Simulation summary

DFT (r2SCAN) gives a neutral O interstitial in SrZr2Pt2 [I4/mmm] (25-atom cell, from the pure elements) an energy of formation of -3.48 eV.
AM05 predicts that a neutral Al vacancy in Ag2GaAlSe4 [I-4] (32-atom cell, from the pure elements) (remark: doubtful: it includes the strain energy of another functional's geometry) has an energy of formation of 4.01 eV.
DFT (r2SCAN) gives a neutral V_Lu center in LuSi₂NbO₈ [I-4, no. 82] (60-atom cell, from the pure elements) an energy of formation of 15.74 eV.
hybrid DFT (HSE06) gives a neutral Cu_Sb center (5-fold site) in BaPdCuSb₂ [P4/nmm, no. 129] (30-atom cell, from the pure elements) (remark: doubtful: it includes the strain energy of another functional's geometry) an energy of formation of 2.13 eV.
DFT (PBEsol) predicts that a neutral Sᵢ center in CdHg₂S₃ [I-4m2, no. 119] (30-atom cell, from the pure elements) has an energy of formation of 1.24 eV.
DFT (r2SCAN) gives a neutral In vacancy in ScZnIn2 [P4/mmm] (32-atom cell, from the pure elements) (remark: doubtful) an energy of formation of 1.45 eV.
r²SCAN+D4+SOC predicts that a neutral Te_Sb center in Bi₂Sb₂Te₃ [R-3m, no. 166] (28-atom cell, from the pure elements) (remark: doubtful: it includes the strain energy of another functional's geometry) has an energy of formation of 0.84 eV.
SevenNet-0 (machine-learned potential) predicts that a neutral Pt vacancy (site 2 of 2) in Ti3Pt2NiSi3 [P3m1] (36-atom cell, from the pure elements) has an energy of formation of 2.27 eV.
hybrid DFT (HSE06) gives a neutral V_Y center (next to 3 P and 2 Se) in Y₈P₄Se₃ [C2/m, no. 12] (30-atom cell, from the pure elements) (remark: doubtful: it includes the strain energy of another functional's geometry) an energy of formation of 3.20 eV.
DFT (r2SCAN) predicts that a neutral V_Mg center in MgAg₂Cu [I-4m2, no. 119] (36-atom cell, from the pure elements) has an energy of formation of 1.54 eV.
hybrid DFT (HSE06) predicts that a neutral V_Ca center in SrCaZn₂Si₂ [P-3m1, no. 164] (24-atom cell, from the pure elements) (remark: doubtful: it includes the strain energy of another functional's geometry) has an energy of formation of 3.55 eV.
DFT (LDA) gives a neutral V_Mo center in Ta₂MoN₃ [P-62m, no. 189] (36-atom cell, from the pure elements) (remark: doubtful: it includes the strain energy of another functional's geometry) an energy of formation of 1.03 eV.